DFT-r2SCAN gives an In atom (bonded to 4 O; to 5 O without the defect; 2.55 Å from the defect) at an O vacancy holding one H (charge +1; as H on metal; the missing O was bonded to 3 In and 1 Ga; nearest metals Ga at 1.9 Å, In at 2.3 Å, In at 2.4 Å, In at 2.5 Å and In at 3.0 Å) in amorphous InGaZnO4 of low density (5.53 g/cm³) (remark: not checked against measurements; a learned potential made the glass; without the cell's charged background, about 0.2 eV higher per unit of positive charge; with the core hole its sign may differ) an initial-state In 1s binding-energy shift (relative to its element's mean in the defect-free film) of 0.57 eV and an initial-state In 1s binding-energy shift (relative to the same atom without the defect) of 0.43 eV.